Crystal & Symmetry & Case & Functional & Result \\
\hline
HfO$_8$Ti$_2$Zr & Cmm2 & - & LDA & orientationally averaged effective hole mass (harmonic average) 2.538 m₀ \\
MnCo & Amm2 & - & vdW-DF-C09 & volume per atom 10.1 Å3/atom \\
Al4P3As & R3m & +4.5% shear strain between [1-100] and [0001] & MACE-MPA-0 (machine-learned potential) & E(ε) − E(0) 5.092 meV atom⁻¹; σ$_{shear}$ 1.709 GPa \\
Ag$_8$S & Immm & initial space group Imm2 & PBEsol & density of states N(E) averaged over approximately E$_F$ ± 0.2 eV 0.190 states/eV per atom; energy relative to the Immm phase 0.010 meV atom⁻¹ \\